Simulation summary

crystal, symmetry, theory, largest lasting moment of a d shell in the paramagnet [μB], largest instantaneous moment of a d shell [μB], mass enhancement of the quasiparticles
ScZrRu₂, Fm-3m, PBEsol+DMFT, 0.000, 1.444, 1.063
VZrCN, R3m, PBEsol+DMFT, 0.303, 1.792, 1.325
Ti₂Ir, I4/mmm, PBEsol+DMFT, 0.072, 1.616, 1.114
Y3NbRu4, P4/mmm, PBEsol+DMFT, 0.074, 1.703, 1.120